Computed values

| Crystal | Symmetry | Case | Theory | Remark | Result |
|---|---|---|---|---|---|
| CsGeO6Br | P312 | on the lattice of CsGeO6I | DFT-PBEsol | - | elastic constant C44 13.76 GPa; Poisson's ratio (Hill average) 0.248; longitudinal speed of sound in a polycrystal 4.377 km/s; transverse speed of sound in a polycrystal 2.533 km/s; elastic Debye temperature 327.1 K |
| As2SSe2 | C2/m | at a pressure of 2 GPa | PET-OMAD-S+D3(BJ) (machine-learned potential) | - | volume 20 Å³ per atom |
| YZr2Ge4 | Immm | - | PET-OMAD-S (machine-learned potential) | - | bulk modulus 96 GPa |
| ScAgZn6 | Cmmm | Cmmm order | DFT-r2SCAN | - | volume 16 Å³ per atom |
| WCo7 | Fm-3m | - | DFT-r2SCAN | - | elastic Debye temperature 427.4 K |
| Al4Co4TaTi3 | Pmm2 | under biaxial strain of +0.5% in the (001) plane | EAM (force field) | doubtful: it relaxed to a cell whose proportions differ from the given one's by over 8% | energy relative to the unstrained cell 0.222 meV/atom; mean in-plane stress, positive in tension 0.471 GPa |
| SrCd4Mg | P4/mmm | - | DFT-PBEsol | without LO-TO splitting | highest zone-center phonon frequency 200 cm⁻¹ |
| Ga2Al4FeSc2 | I4/mmm | - | DFT-HSE06 | - | calculated band gap 0.0 eV |
| Al3Ni2Ru3Ti2 | P4mm | - | r2SCAN+rVV10 | - | density of states within about 0.2 eV of the Fermi level 0.311 states/eV per atom |
| Al3In2Sc2Sb7 | Cm | - | DFT-r2SCAN | - | calculated band gap 0.0 eV |
| NaLaZr2O6 | Pmn21 | - | DFT-PBEsol | - | volume 13 Å³ per atom |
| Zn4Co3 | R-3m | - | SevenNet-l3i5 (machine-learned potential) | doubtful: the cells may differ in a second way, such as a distortion that only some of them made, so their differences needn't come from the stated change | shear modulus (Hill average) 32.72 GPa; Young's modulus (Hill average) 89.97 GPa; elastic constant C11 208.4 GPa; elastic constant C12 121.5 GPa; elastic constant C13 55.00 GPa; elastic constant C33 208.2 GPa |
| PbSnIn2Ag8Sb4 | Cmmm | - | SevenNet-l3i5 (machine-learned potential) | - | formation energy 0.1 eV per atom |
| GaCdTiMg | Pmmm | lattice parameters set to MgTiZnGa values | DFT-PBEsol | - | density of states within about 0.2 eV of the Fermi level 0.436 states/eV per atom; mean Fermi velocity 4.396 10⁵ m/s; shear modulus (Hill average) 69.68 GPa; Young's modulus (Hill average) 178.2 GPa; Poisson's ratio (Hill average) 0.278; longitudinal speed of sound in a polycrystal 5.821 km/s |
| Ba2SrMgTe4 | P2/m | - | DFT-PBEsol | doubtful | mean electron effective mass 0.37 electron masses |
| PSF3 | Pmn2_1 | at a pressure of 4 GPa | rev-vdW-DF2 | - | mean electron effective mass 0.63 electron masses |
| TiSn2TaO6 | Fm-3m | - | DFT-HSE06 | - | calculated band gap 0.0 eV |
| CeScNi2Bi2 | P-4m2 | - | PET-OMat-S (machine-learned potential) | - | volume 22 Å³ per atom |
| C2N2Te2 | P2_12_12_1 | at a pressure of 2 GPa | RS-DDH | - | calculated band gap 3.4 eV |
| Cs2RbKCd4Sb4 | C2/m | at 4 GPa | DFT (LDA) | - | calculated band gap 0.3 eV |
| Sb2Ga2SSe5 | Cm | - | HSE06+D3 | - | shortest distance from Ga to its first shell of neighbours 2.463 Å; longest distance from Ga to its first shell of neighbours 2.638 Å |
| Al3CuP2S2 | P-4m2 | - | DFT-PBEsol | - | elastic Debye temperature 454.6 K |
| Ge3Si7 | Cm | - | PET-OMat-S (machine-learned potential) | - | formation energy 0.0 eV per atom |
| Ag2Ir2Ca3SrN2 | Fmmm | - | TPSS | - | density of states within about 0.2 eV of the Fermi level 0.429 states/eV per atom |